At the DFT (PBEsol) level, cubic NaMoTl2F6 [Fm-3m] shows a magnetic moment per atom of 0.30 μ_B/atom.